Computed values

[ωB97X-D3(BJ)] the transition state of the gas-phase ligand exchange TiF4 + GeH4 → TiHF3 + GeH3F, singlet path: forming Ge–F bond length = 1.99 angstrom, Mayer bond order (MBO) of the Ge–F bond being formed = 0.41